A neutral V_Si center (site 1 of 7) in ordered Si0.5Ge0.5 (P1, No. 1) (28-atom cell, Ge-rich) was studied in DFT (LDA) (remark: doubtful: it includes the strain energy of another functional's geometry), where its E_form equals 2.8 eV.